| Crystal | Case | Functional | Remark | ΔE vs. rutile [meV per formula unit] |
|---|---|---|---|---|
| baddeleyite-type TiO2 with 3 Hf for Ti in 8 formula units | one quasi-random cell, stress-free | r²SCAN+rVV10 | not checked against measurements; these methods wrongly put other TiO2 phases below rutile; the baddeleyite-type cell's phonons weren't tested | -13.2 |
| brookite TiO2 with 2 B for Ti and 1 O vacancy in 8 formula units | lowest arrangement found, stress-free | DFT-PBEsol | the same calculation in r2SCAN+rVV10 missed its lab check; the rutile cell is probably only metastable; the brookite cell is partly reconstructed; these methods wrongly put other TiO2 phases below rutile; the brookite cell's phonons weren't tested | -104.5 |
| brookite TiO2 with 1 Al for Ti and 1 Sb for Ti in 16 formula units | minimum-energy configuration among those examined, at zero applied stress | DFT (LDA) | the same calculation in r2SCAN+rVV10 missed its lab check; these methods wrongly put other TiO2 phases below rutile; the brookite cell's phonons weren't tested | -5.3 |
| anatase cell of 8 TiO2 units in which zinc replaces 1 of the titanium atoms and 1 oxygen atom is missing | minimum-energy configuration among those examined, at zero applied stress | HSE06 on r²SCAN+rVV10 geometries | the same calculation in r2SCAN+rVV10 missed its lab check; these methods wrongly put other TiO2 phases below rutile | -84.3 |
| anatase TiO2 with 2 Ca for Ti and 2 O vacancies in 8 formula units | lowest arrangement found, stress-free | HSE06 on r²SCAN+rVV10 geometries | the same calculation in r2SCAN+rVV10 missed its lab check; the rutile cell is probably only metastable; the rutile cell is partly reconstructed; the anatase cell is probably only metastable; the anatase cell is partly reconstructed; these methods wrongly put other TiO2 phases below rutile | -214.0 |
| anatase-type TiO2 with Ti-site co-doping by 2 Al and 2 Sb per 8 formula units | minimum-energy configuration among those examined, at zero applied stress | r²SCAN+rVV10 | this method missed its lab check; these methods wrongly put other TiO2 phases below rutile | 143.3 |
| anatase TiO2 with 4 In for Ti and 2 O vacancies in 8 formula units | lowest arrangement found, stress-free | DFT (LDA) | the same calculation in r2SCAN+rVV10 missed its lab check; the rutile cell is probably only metastable; the anatase cell is partly reconstructed; these methods wrongly put other TiO2 phases below rutile | -261.6 |
| anatase TiO2:Mg,F (1 Mg replacing Ti, 2 F replacing O, 8-formula-unit cell) | minimum-energy configuration among those examined, at zero applied stress | HSE06 on r²SCAN+rVV10 geometries | the same calculation in r2SCAN+rVV10 missed its lab check; these methods wrongly put other TiO2 phases below rutile | -20.7 |